DFT results

trigonal TaPt2SSe5 [No. 156] / rVV10 / elastic constant C33: 37.59 GPa / elastic constant C44: 17.01 GPa / Voigt-Reuss-Hill Poisson ratio ν_VRH: 0.263
CaNiPdSi2 [I-4m2] / HSE06 / elastic constant C33: 179.7 GPa / elastic constant C44: 57.47 GPa / Voigt-Reuss-Hill Poisson ratio ν_VRH: 0.315 / longitudinal wave velocity of the polycrystalline aggregate: 5.749 km/s / S-wave velocity of the polycrystalline material: 2.989 km/s / Debye temperature from elastic constants: 392.6 K
rhombohedral Ca2PBr [No. 166], on the lattice of Ca2PI / LDA / elastic constant C33: 48.56 GPa / elastic constant C44: 11.60 GPa / Voigt-Reuss-Hill Poisson ratio ν_VRH: 0.240 / longitudinal wave velocity of the polycrystalline aggregate: 4.232 km/s / S-wave velocity of the polycrystalline material: 2.475 km/s / Debye temperature from elastic constants: 271.4 K
tetragonal HfZr3Cu2 [No. 99] / PBEsol / elastic constant C33: 161.7 GPa / elastic constant C44: 69.94 GPa / Voigt-Reuss-Hill Poisson ratio ν_VRH: 0.314 / longitudinal wave velocity of the polycrystalline aggregate: 4.702 km/s / S-wave velocity of the polycrystalline material: 2.451 km/s / Debye temperature from elastic constants: 308.4 K
rhombohedral RbBaSrO6I [No. 146] / r2SCAN / elastic constant C33: 105.4 GPa / elastic constant C44: 17.96 GPa / Voigt-Reuss-Hill Poisson ratio ν_VRH: 0.289 / longitudinal wave velocity of the polycrystalline aggregate: 4.095 km/s / S-wave velocity of the polycrystalline material: 2.232 km/s / Debye temperature from elastic constants: 280.9 K
HfTiAl6 [P-6m2] / PBEsol / elastic constant C33: 164.2 GPa / elastic constant C44: 68.66 GPa / Voigt-Reuss-Hill Poisson ratio ν_VRH: 0.250 / longitudinal wave velocity of the polycrystalline aggregate: 6.262 km/s / S-wave velocity of the polycrystalline material: 3.616 km/s / Debye temperature from elastic constants: 472.5 K
tetragonal CuTl3Sb2Te2 [No. 115] / PBEsol / elastic constant C33: 51.78 GPa / elastic constant C44: 20.49 GPa / Voigt-Reuss-Hill Poisson ratio ν_VRH: 0.336 / longitudinal wave velocity of the polycrystalline aggregate: 2.883 km/s / S-wave velocity of the polycrystalline material: 1.434 km/s / Debye temperature from elastic constants: 148.4 K
tetragonal Sc4TiO4 [No. 87] / PBEsol / elastic constant C33: 279.8 GPa / elastic constant C44: 87.39 GPa / Voigt-Reuss-Hill Poisson ratio ν_VRH: 0.282 / longitudinal wave velocity of the polycrystalline aggregate: 7.906 km/s / S-wave velocity of the polycrystalline material: 4.353 km/s / Debye temperature from elastic constants: 637.4 K
hexagonal SrZn2Pd3 [No. 191] / PBEsol / elastic constant C33: 209.2 GPa / elastic constant C44: 51.11 GPa / highest Γ-point phonon frequency of the simulation cell: 254.8 cm^-1 / Voigt-Reuss-Hill Poisson ratio ν_VRH: 0.291 / longitudinal wave velocity of the polycrystalline aggregate: 4.627 km/s / S-wave velocity of the polycrystalline material: 2.511 km/s
ScAlN2 [R3m] / PBEsol / elastic constant C33: 343.8 GPa / elastic constant C44: 28.06 GPa / Voigt-Reuss-Hill Poisson ratio ν_VRH: 0.352 / longitudinal wave velocity of the polycrystalline aggregate: 8.448 km/s / S-wave velocity of the polycrystalline material: 4.037 km/s / Debye temperature from elastic constants: 585.2 K
tetragonal Li2LaInO4 [No. 121] / PBEsol / elastic constant C33: 97.79 GPa / elastic constant C44: 25.15 GPa / Voigt-Reuss-Hill Poisson ratio ν_VRH: 0.342 / longitudinal wave velocity of the polycrystalline aggregate: 4.955 km/s / S-wave velocity of the polycrystalline material: 2.428 km/s / Debye temperature from elastic constants: 351.4 K
MgAs2O6 [P-31m] / PBEsol / elastic constant C33: 184.1 GPa / elastic constant C44: 57.96 GPa / Voigt-Reuss-Hill Poisson ratio ν_VRH: 0.258 / longitudinal wave velocity of the polycrystalline aggregate: 7.177 km/s / S-wave velocity of the polycrystalline material: 4.100 km/s / Debye temperature from elastic constants: 627.6 K
tetragonal Y3PtNi2 [No. 123] / PBEsol / elastic constant C33: 163.7 GPa / elastic constant C44: 34.67 GPa / Voigt-Reuss-Hill Poisson ratio ν_VRH: 0.331 / longitudinal wave velocity of the polycrystalline aggregate: 4.294 km/s / S-wave velocity of the polycrystalline material: 2.159 km/s / Debye temperature from elastic constants: 268.9 K
trigonal MgYAlSi2 [No. 156] / PBEsol / elastic constant C33: 121.1 GPa / elastic constant C44: 55.83 GPa / Voigt-Reuss-Hill Poisson ratio ν_VRH: 0.231 / longitudinal wave velocity of the polycrystalline aggregate: 6.641 km/s / S-wave velocity of the polycrystalline material: 3.929 km/s / Debye temperature from elastic constants: 471.5 K
rhombohedral Sn3Ge4 [No. 166] / PBEsol / elastic constant C33: 105.7 GPa / elastic constant C44: 28.07 GPa / Voigt-Reuss-Hill Poisson ratio ν_VRH: 0.260 / empirical Vickers hardness estimate: 4.644 GPa / longitudinal wave velocity of the polycrystalline aggregate: 4.142 km/s / S-wave velocity of the polycrystalline material: 2.361 km/s
Ta3TiRh4 [I4/mmm] / PBEsol / elastic constant C33: 391.8 GPa / elastic constant C44: 108.2 GPa / Voigt-Reuss-Hill Poisson ratio ν_VRH: 0.349 / longitudinal wave velocity of the polycrystalline aggregate: 5.115 km/s / S-wave velocity of the polycrystalline material: 2.465 km/s / Debye temperature from elastic constants: 333.3 K
rhombohedral Ti2IrNi3 [No. 166] / PBEsol / elastic constant C33: 359.2 GPa / elastic constant C44: 104.2 GPa / ρ × λ (directional average): 12.43 10⁻¹⁶ Ω m² / product of resistivity and electron mean free path in the ab plane: 13.40 10⁻¹⁶ Ω m² / out-of-plane (c-axis) ρλ product: 10.85 10⁻¹⁶ Ω m² / Voigt-Reuss-Hill Poisson ratio ν_VRH: 0.300
hexagonal NaAlNH [No. 186] / CAM-B3LYP / elastic constant C33: 121.9 GPa / elastic constant C44: 45.01 GPa / Voigt-Reuss-Hill Poisson ratio ν_VRH: 0.214 / longitudinal wave velocity of the polycrystalline aggregate: 8.573 km/s / S-wave velocity of the polycrystalline material: 5.173 km/s / Debye temperature from elastic constants: 762.1 K
tetragonal AgPtCu [No. 129] / PBEsol / elastic constant C33: 198.1 GPa / elastic constant C44: 87.43 GPa / Voigt-Reuss-Hill Poisson ratio ν_VRH: 0.361 / longitudinal wave velocity of the polycrystalline aggregate: 4.217 km/s / S-wave velocity of the polycrystalline material: 1.965 km/s / Debye temperature from elastic constants: 271.6 K
rhombohedral Al4P3Bi [No. 160] / PBEsol / elastic constant C33: 135.0 GPa / elastic constant C44: 26.25 GPa / Voigt-Reuss-Hill Poisson ratio ν_VRH: 0.317 / longitudinal wave velocity of the polycrystalline aggregate: 5.411 km/s / S-wave velocity of the polycrystalline material: 2.803 km/s / Debye temperature from elastic constants: 329.7 K
La2LiCuSi2 [P-6m2] / HSE06 / elastic constant C33: 104.5 GPa / elastic constant C44: 51.11 GPa / Voigt-Reuss-Hill Poisson ratio ν_VRH: 0.214 / longitudinal wave velocity of the polycrystalline aggregate: 5.213 km/s / S-wave velocity of the polycrystalline material: 3.144 km/s / Debye temperature from elastic constants: 368.1 K
tetragonal Hf2WN3 [No. 139] / PBEsol / elastic constant C33: 622.5 GPa / elastic constant C44: 50.13 GPa / isotropically averaged Drude plasma energy: 7.598 eV / unscreened plasma energy in the basal plane: 8.889 eV / Drude ħω_p (c-axis component): 3.891 eV / ρ × λ (directional average): 6.690 10⁻¹⁶ Ω m²
SrMg2PtGe [I4mm] / PBEsol / elastic constant C33: 104.5 GPa / elastic constant C44: 26.24 GPa / isotropically averaged Drude plasma energy: 4.581 eV / unscreened plasma energy in the basal plane: 3.571 eV / Drude ħω_p (c-axis component): 6.120 eV / ρ × λ (directional average): 16.28 10⁻¹⁶ Ω m²
tetragonal KNa3Te2 [No. 115] / AM05 / elastic constant C33: 32.98 GPa / elastic constant C44: 8.03 GPa / Voigt-Reuss-Hill Poisson ratio ν_VRH: 0.294 / longitudinal wave velocity of the polycrystalline aggregate: 3.345 km/s / S-wave velocity of the polycrystalline material: 1.808 km/s / Debye temperature from elastic constants: 182.2 K
Sn2GeSi [P3m1] / HSE06 / elastic constant C33: 133.9 GPa / elastic constant C44: 31.41 GPa / Voigt-Reuss-Hill Poisson ratio ν_VRH: 0.243 / empirical Vickers hardness estimate: 5.394 GPa / longitudinal wave velocity of the polycrystalline aggregate: 4.576 km/s / S-wave velocity of the polycrystalline material: 2.666 km/s
trigonal Rh2CuAl3 [No. 156] / PBEsol / elastic constant C33: 325.6 GPa / elastic constant C44: 66.72 GPa / isotropically averaged Drude plasma energy: 4.424 eV / unscreened plasma energy in the basal plane: 5.083 eV / Drude ħω_p (c-axis component): 2.657 eV / ρ × λ (directional average): 11.88 10⁻¹⁶ Ω m²
tetragonal CaCoAlSi2 [No. 119] / PBEsol / elastic constant C33: 218.0 GPa / elastic constant C44: 74.40 GPa / Voigt-Reuss-Hill Poisson ratio ν_VRH: 0.250 / longitudinal wave velocity of the polycrystalline aggregate: 7.106 km/s / S-wave velocity of the polycrystalline material: 4.105 km/s / Debye temperature from elastic constants: 539.9 K
ZrNbBi [I4/mmm] / PBEsol / elastic constant C33: 238.9 GPa / elastic constant C44: 15.79 GPa / Voigt-Reuss-Hill Poisson ratio ν_VRH: 0.399
Sc2ZrZn [P4/mmm] / HSE06 / elastic constant C33: 112.8 GPa / elastic constant C44: 73.30 GPa / Voigt-Reuss-Hill Poisson ratio ν_VRH: 0.230 / longitudinal wave velocity of the polycrystalline aggregate: 5.462 km/s / S-wave velocity of the polycrystalline material: 3.236 km/s / Debye temperature from elastic constants: 383.5 K
rhombohedral NaYSeTe [No. 160] / PBEsol / elastic constant C33: 51.76 GPa / elastic constant C44: 20.96 GPa / Voigt-Reuss-Hill Poisson ratio ν_VRH: 0.245 / longitudinal wave velocity of the polycrystalline aggregate: 3.759 km/s / S-wave velocity of the polycrystalline material: 2.183 km/s / Debye temperature from elastic constants: 238.6 K
hexagonal TiZrSnC [No. 186] / PBEsol / elastic constant C33: 262.4 GPa / elastic constant C44: 100.9 GPa / Voigt-Reuss-Hill Poisson ratio ν_VRH: 0.229 / longitudinal wave velocity of the polycrystalline aggregate: 6.197 km/s / S-wave velocity of the polycrystalline material: 3.676 km/s / Debye temperature from elastic constants: 480.2 K
hexagonal Ba2PdCuSb2 [No. 187] / PBEsol / elastic constant C33: 72.79 GPa / elastic constant C44: 27.16 GPa / isotropically averaged Drude plasma energy: 3.082 eV / unscreened plasma energy in the basal plane: 3.771 eV / Drude ħω_p (c-axis component): 0.251 eV / ρ × λ (directional average): 34.55 10⁻¹⁶ Ω m²